orthorhombic RuMo3 [Immm]; HSE06; lowest optical phonon at the zone centre (negative if imaginary) 100.0 cm⁻¹